At the ωB97M-V//r²SCAN+rVV10 level, the reaction O-H* + MoO2Cl2 → O-MoO2Cl* + HCl at a full inhibitor layer of (3-aminopropyl)triethoxysilane (bound by APTES + H* → SiC7H18NO2* + C2H6O; 1.4 per nm²) on amorphous SiO2 film surface with an areal OH density of 4.1/nm² (1.45 nm² periodic slab model) (remark: not checked against measurements; an unconfirmed saddle; one patch of a glass that a learned potential made; the slab has a lower form) shows a ΔETS (vs. separated reactants) of 0.02 eV and an Ea from the adsorbed state of 1.04 eV.